{"compound": "Ca2O2F5", "space_group": "Cmmm", "method": "r2SCAN meta-GGA", "average Bader volume of Ca [Å3]": 11.9, "average Bader volume of O [Å3]": 12.4, "average Bader volume of F [Å3]": 17.3}
{"compound": "Al3RhS6", "space_group": "R-3", "method": "r2SCAN meta-GGA", "average Bader volume of Al [Å3]": 4.6, "average Bader volume of Rh [Å3]": 14.2, "average Bader volume of S [Å3]": 24.6}